1. rock-salt MgO supercell with 12 of its 16 Mg atoms replaced by Be, lowest-energy configuration found, zero stress, space group C2/m, pseudocubic axes with a ≤ b ≤ c: PBEsol on r²SCAN+rVV10 geometries (remark: not checked against measurements; the rock-salt cell is probably only metastable; the structure is a saddle, not a minimum) mean Born effective charge of Be along a 2.15 e, mean Born effective charge of Be along b 2.15 e, mean Born effective charge of Be along c 1.98 e, mean Born effective charge of Mg along a 2.00 e, mean Born effective charge of Mg along b 2.00 e, mean Born effective charge of Mg along c 2.02 e